Simulation summary

formula, system, functional, remark, shortest bond length Al-O [Å], longest bond length Al-O [Å], bond length Al-O (to the adsorbate) [Å]
amorphous Al2O3 surface with OH at an areal density of 7.2 nm⁻², "surface Al atom (bonded to 4 O, and to O of the adsorbate; 3.2 Å below the adsorbate-free surface's top heavy atom; one of 2 alike) beside reacted MeCHO (bonded to the surface, from which H2O came loose), coverage = 0.90/nm2", r²SCAN+rVV10, "one small patch, and a learned potential made the glass; the surface is metastable, as it has a lower form; other products may be lower", 1.76, 2.16, 1.89